Simulation summary

| compound | symmetry | theory | result |
|---|---|---|---|
| calcium palladium platinum boride Ca3PdPt6B2 | R-3m | r2SCAN meta-GGA | intraband plasma frequency 3.22 eV; square root of the mean-square Fermi velocity 5.81 ×10⁵ m/s; resistivity–mean free path product (ρλ) 29.3 ×10⁻¹⁶ Ω m²; minimum plasma frequency 2.81 eV; maximum plasma frequency 3.91 eV; ρ × λ (best axis) 21.4 ×10⁻¹⁶ Ω m² |
| neodymium platinum germanide NdPt2Ge2 | P4/nmm | r2SCAN meta-GGA | intraband plasma frequency 4.71 eV; square root of the mean-square Fermi velocity 5.74 ×10⁵ m/s; resistivity–mean free path product (ρλ) 13.5 ×10⁻¹⁶ Ω m²; minimum plasma frequency 2.63 eV; maximum plasma frequency 5.46 eV; ρ × λ (best axis) 10.2 ×10⁻¹⁶ Ω m² |
| cobalt americium oxide CoAm2O4 | P-1 | r²SCAN+U | intraband plasma frequency 1.63 eV; square root of the mean-square Fermi velocity 1.78 ×10⁵ m/s; resistivity–mean free path product (ρλ) 52.9 ×10⁻¹⁶ Ω m²; minimum plasma frequency 0.49 eV; maximum plasma frequency 2.31 eV; ρ × λ (best axis) 27.0 ×10⁻¹⁶ Ω m² |
| tin phosphide SnP2 | Pa-3 | r2SCAN meta-GGA | intraband plasma frequency 3.07 eV; square root of the mean-square Fermi velocity 6.30 ×10⁵ m/s; resistivity–mean free path product (ρλ) 34.8 ×10⁻¹⁶ Ω m² |
| BaMgCuSn2 intermetallic | I-4m2 | r2SCAN meta-GGA | intraband plasma frequency 3.94 eV; square root of the mean-square Fermi velocity 7.62 ×10⁵ m/s; resistivity–mean free path product (ρλ) 24.7 ×10⁻¹⁶ Ω m²; minimum plasma frequency 3.29 eV; maximum plasma frequency 4.23 eV; ρ × λ (best axis) 22.2 ×10⁻¹⁶ Ω m² |
| La5PdIn2 intermetallic | Pbam | r2SCAN meta-GGA | intraband plasma frequency 1.90 eV; square root of the mean-square Fermi velocity 2.16 ×10⁵ m/s; resistivity–mean free path product (ρλ) 32.0 ×10⁻¹⁶ Ω m²; minimum plasma frequency 1.82 eV; maximum plasma frequency 1.99 eV; ρ × λ (best axis) 30.7 ×10⁻¹⁶ Ω m² |
| Ti2AuIn intermetallic | Pmmn | r2SCAN meta-GGA | intraband plasma frequency 3.05 eV; square root of the mean-square Fermi velocity 3.75 ×10⁵ m/s; resistivity–mean free path product (ρλ) 21.2 ×10⁻¹⁶ Ω m²; minimum plasma frequency 2.04 eV; maximum plasma frequency 3.51 eV; ρ × λ (best axis) 16.6 ×10⁻¹⁶ Ω m² |
| aluminum germanide Al3Ge | Pm-3m | r2SCAN meta-GGA | intraband plasma frequency 12.25 eV; square root of the mean-square Fermi velocity 15.5 ×10⁵ m/s; resistivity–mean free path product (ρλ) 5.25 ×10⁻¹⁶ Ω m² |